DFT results

orthorhombic HfO2 [#29], Si_Hf-Mg_Hf pair, charge -3, spin 1/2, about C1 symmetry, nucleus: O with 3 Hf at 2.04 to 2.14 Å, 2.82 Å from the atom with the most spin | r2SCAN on HSE06 geometries (remark: the electron may be partly the host's own) | ¹⁷O quadrupolar coupling constant CQ: 1.60 MHz | spin-up minus spin-down electron count in the atom's Voronoi cell: 0.038 electrons